Computed values

- LaScPd2Ge2 in P-3m1: r²SCAN energy of formation -1.02 eV/atom
- sodium ditungstate in Cmc21: HSE energy of formation -2.14 eV/atom; vs experiment: Na2W2O7 (Cmce): formation enthalpy = -2401 kJ/mol, or -2.262 eV/atom
- BaGe3O4 in P-62c: r²SCAN energy of formation -1.80 eV/atom
- Mg3WN4 in Pmn21: r²SCAN energy of formation -1.08 eV/atom